First-principles data

According to r2SCAN+rVV10, the reaction Al-O + NH3 → Al-NH2 + H-O of one molecule with one Al-O bond in Al<sub>3</sub>O<sub>3</sub>N with an amorphous structure (at one 1.98 Å bond picked for a low transition state, with the attacked Al bonded to 4 O and 1 N, and the leaving O to 3 Al at angles of 89° and 138° to the bond, in the product) (remark: a learned potential made the glass; other bonds change too; the attacked bond doesn't fully break) has a Bader charge of the attacked Al of 2.49 e, a Bader charge of the leaving O of -1.54 e, a Bader charge of the molecule's N of -1.66 e and a Bader charge of the transferred H of 0.65 e.